Calculations on the aqueous [Mo(OH)3(H2O)3]⁺/[Mo(OH)3(H2O)3] redox couple with r2SCAN-D4/SMD//B3LYP-D4 with no outer waters and a literature proton hydration energy (remark: the same calculation in ωB97M-V/SMD missed its lab check; the method's mean absolute error on like measurements is 0.26 V) yield a standard potential E° vs. SHE of -0.96 V.
Calculations on Co interstitial in a-Si2N2O (charge +1, Fermi level at mid-gap, mean over cells' lowest sites) with DD-PBE0 on r2SCAN geometries (remark: not checked against measurements; a learned potential made the glass; the guest binds to a flaw of the glass in some cells) yield a solution energy referenced to the isolated Co atom of -1.93 eV.
Calculations on Al(N(CH3)3)/NiAl(110) (Al/Ni-terminated) with rev-vdW-DF2 yield a d_min(Al–Ni), adsorbate Al to surface Ni of 2.29 angstrom, a shortest Al_ads–Al_surf distance of 2.65 angstrom, an aluminum–nitrogen bond length in the adsorbate of 2.03 angstrom and a carbon–nitrogen bond length in the adsorbate of 1.49 angstrom.
With RPBE on PBEsol geometries, we obtain for interstitial Ru at the basal ⟨a⟩ edge dislocation in Ru (P63/mmc) (Burgers vector 1/3⟨11-20⟩, line along ⟨1-100⟩, glide plane (0001), one defect per 9.3 Å of line) (remark: the same calculation in r2SCAN missed its lab check in other metals; may not be converged with the cell's size) a defect–dislocation interaction energy, with attraction counted as positive of 7.41 eV.
Calculations on a B(i) center in 4H-carborundum (#186) (net spin 1 μB at charge +2 and 0 μB at charge +1) with DD-r2SCAN (remark: such values missed their lab check) yield an emission FWHM at 0 K for electron capture in charge state +2 of 0.39 eV and a 0 K emission peak width (FWHM) for capture of a VBM hole by the +1 charge state of 0.53 eV.
With HISS, we obtain for a Va(Si) center in sinoite (disilicon dinitride oxide) (net spin 0 μB at charge -2 and 1 μB at charge -3, in a metastable form at charge -3) (remark: a lower electronic state was found; the carrier changes its orbital on the way; one vibration describes it poorly; from an extrapolated curve; such barriers missed their lab check, and real ones can be far lower) an electron capture barrier Eb (classical, CCD, initial charge state q = -2) of 0.11 eV.
Calculations on the reaction N-H* + SiH3(NSi2H6) → N-SiH3* + disilazane (first ligand exchange) on β-Si3N4(0001) terminated with 6.0 NH2 and 6.0 NH groups per nm² (1.50 nm² cell) with ωB97M-V//r2SCAN+rVV10 (remark: not checked against measurements) yield an adsorption energy prior to reaction, negative for binding of -0.55 eV, an E(separated products) − E(separated reactants) of -0.19 eV, a pre-desorption reaction energy, from separated reactants to adsorbed products of -0.63 eV and a desorption energy E_des (gaseous product) of 0.44 eV.
Calculations on rutile TiO2 ((111) film strained 50% of the way to the lattice of RhO2, space group C2/m, the ideal rutile cell's axes a ≤ b, single domain at 0 K and fixed strain) with r2SCAN+rVV10 with PBEsol's Born charges and ε∞ (remark: this method missed its lab check; its symmetry isn't settled; undoped rutile TiO2 comes out much too soft) yield an effective out-of-plane k value over ±1 MV/cm of 277, an out-of-plane polarization change ΔP⊥ under an applied field of 1 MV/cm of 24.47 μC/cm² and an ESD (1 MV/cm, field normal to film) of 10.26 J/cm³.
With transition-state theory on r2SCAN+rVV10, we obtain for MoCl5 adsorbed on a full inhibitor layer of aniline (bound by aniline + OH* → C6H6N* + H2O; 4.5 per nm²), less one molecule per cell, on non-crystalline Al2O3 with 7.2 surface OH groups per square nanometer (1.11 nm² cell, gas at 10 Pa) (remark: not checked against measurements; one patch of a glass that a learned potential made; the adsorbed precursor has a lower state, perhaps behind a barrier; the slab has a lower form; with estimated vibrations) a log10 of the equilibrium fractional coverage by the intact molecule at 400 °C, ignoring reactions of -8.0.
With r2SCAN-D4//ωB97X-D3(BJ), we obtain for gaseous PbBr2 (name: lead dibromide) (remark: not checked against measurements) a vertical IP of 9.55 eV, an adiabatic ionization potential of 9.24 eV, an electron affinity at the fixed neutral geometry of 1.62 eV, an adiabatic electron affinity (EA_a) of 1.88 eV and a first VDE of the corresponding monoanion of 1.98 eV.
Calculations on Cu on Mo's site at the 1/2⟨111⟩ 71° mixed dislocation in Mo (Im-3m) (Burgers vector 1/2⟨111⟩, line along ⟨111⟩, glide plane (110), one defect per 8.1 Å of line) with DFT (PBEsol) yield a bulk value of the shortest Cu bond length of 2.72 angstrom and a Löwdin atomic charge on Cu (bulk) of 0.59 e.
With HSE06 on r2SCAN geometries, we obtain for an O atom (bonded to 2 In and 1 Ga at 1.81 to 2.15 Å) in amorphous InGaZnO4 of low density (4.75 g/cm³) (defect-free, quenched sample 7) (remark: such values missed their lab check; a learned potential made the glass) a ¹⁷O NMR quadrupolar coupling parameter C_Q of -4.27 MHz.
With PBE0-D3(BJ)//ωB97X-D3(BJ), we obtain for the gas-phase dissociative ionization e⁻ + MoCp(CO)(NO) → MoCp(NO) + CO⁺ + 2 e⁻ (remark: not checked against measurements; the double hybrid and the other functionals disagree; a ground state's spin is unsure) a thermochemical threshold at 0 K of 16.15 eV.
Calculations on the second intermediate in the aqueous cleavage of the Si-Ge bond of SiH2F-GeH3 (a cluster model of SiGe) by water (3 further explicit waters, in pure water, associative path; at this point: with the bond broken and a new group on the center) with B3LYP-D4/C-PCM yield a Si-Ge bond distance (bond to the leaving group) of 4.244 angstrom, a new Si–O bond length of 1.635 angstrom and an angle between the newly formed bond and the leaving-group bond of 42 °.
With DFT-LDA, we obtain for Ruddlesden-Popper Sr2TiO4 with 2 Al for Ti and 1 O vacancy in 4 formula units (lowest arrangement found, stress-free, space group Cmmm) (remark: not checked against measurements) a calculated energy band gap of 1.37 eV.
Calculations on the ScClBr⁺ + Cl + 2e⁻ channel in electron ionization of gaseous ScCl2Br with ωB97M-V//ωB97X-D3(BJ) (remark: not checked against measurements) yield a thermochemical threshold at 0 K of 12.23 eV.
With a collision-limit estimate on ωB97M-V//PBE0-D3(BJ), we obtain for the gas-phase reaction Cr(CO)5(PF3) → Cr(CO)4(PF3) + CO (remark: not checked against measurements) an upper limit of log10 k∞ (k∞ in s⁻¹) at 200 °C of -0.5, an upper limit of log10 k∞ (k∞ in s⁻¹) at 300 °C of 2.7 and an upper limit of log10 k∞ (k∞ in s⁻¹) at 400 °C of 5.0.
With HSE06 ΔSCF on r2SCAN+rVV10 geometries, we obtain for a Hf atom (in H2HfO2; bonded to 2 O, and to 2 O of the surface) of the adsorbed product of the step O-H* + O-Hf(OH)3* → (O)2Hf(OH)2* + H2O (earlier: HfCl4 binds at O-H and loses Cl as HCl, then H2O replaces the grafted group's Cl with OH, releasing HCl (three times)) on hydroxylated (-111) surface of monoclinic HfO2 with 2.3 terminal and 2.3 bridging OH groups per nm² (coverage 0.76 per nm²) (remark: its lab check passed, but had no case like this; the product may have lower forms; less sure for a transition metal in a compound) a ΔEB(Hf 4f7/2) relative to the substrate line of 0.32 eV.
Calculations on an O atom (bonded to 1 In and 3 Ga; 3.75 Å from the defect) at interstitial H (charge +1; as a hydroxyl; nearest metals In at 2.7 Å, In at 2.7 Å, In at 2.7 Å, Ga at 3.0 Å and In at 3.3 Å) in amorphous In-Ga mixed oxide with a molar In-to-Ga ratio of 1:1 with r2SCAN meta-GGA (remark: not checked against measurements; a learned potential made the glass; without the cell's charged background, about 0.2 eV higher per unit of positive charge; with the core hole its sign may differ) yield an O 1s BE shift (initial state only) vs. mean O BE of the defect-free film of 0.25 eV and a defect-induced initial-state shift in the O 1s binding energy of the same atom of 0.16 eV.
Calculations on Pt on Ge's site in diamond-cubic Ge (Fd-3m) (net spin 0 μB at charge 0 and 1 μB at charge -1) with r2SCAN meta-GGA (remark: the spin is unsure; the carrier changes its orbital on the way; such barriers missed their lab check, and real ones can be far lower) yield a Marcus activation energy for electron capture by the defect in charge state 0 of 0.01 eV.
Calculations on the reaction Al(hfac)* + F* + Hhfac(g) → Al(hfac)2* + HF(g) at a top Al atom (originally bonded to 5 F) on amorphous AlF3 (1.39 nm² cell) with RPBE//r2SCAN+rVV10 (remark: not checked against measurements; crowded by its periodic images; one site of one small amorphous model) yield a reaction energy of the ligand's uptake of 0.82 eV.
With r2SCAN meta-GGA, we obtain for wurtzite GaN with Zn on 16.7% of the cation sites and Sn on 16.7% of the cation sites (stress-free, one quasi-random Ga32Zn8Sn8N48 cell) (remark: not checked against measurements) a static k value perpendicular to the c-axis at fixed strain of 11.03 and a static dielectric constant along c at fixed strain of 12.25.
With ωB97X-D3(BJ), we obtain for gaseous AlMe(NiPr2)⁻ (singlet, anion of: (diisopropylamido)(methyl)aluminium) a distance from central Al to ligand C of 2.060 angstrom, a R_Al–N of 1.885 angstrom and a C–Al–N angle of 107 °.
With scalar-relativistic PBE0, we obtain for an isolated system of one neutral selenium atom and one neutral xenon atom (lowest electronic state found, relative to the separate atoms) (remark: not checked against measurements) an interaction energy at a separation of 0.3 Å of 10730.9 eV, an interaction energy at a separation of 0.35 Å of 7310.1 eV, an interaction energy at a separation of 0.4 Å of 5086.9 eV, an interaction energy at a separation of 0.45 Å of 3589.4 eV, an interaction energy at a separation of 0.5 Å of 2621.3 eV and an interaction energy at a separation of 0.6 Å of 1504.2 eV.